Task: estimate the PBE0-D3(BJ) result for the gas-phase reaction Mg(OtBu)2 + H2O → Mg(OH)(OtBu) + tBuOH (remark: not checked against measurements; the saddle lies below the separated products; the reactants first form a complex; the barrier from the reactants' complex may be much higher).
Answer: Δ‡H (one step, 298 K, from separated reactants) -89.9 kJ mol⁻¹ and activation entropy at 298 K and 1 bar for a single step, relative to separated reactants -140 J/(mol K)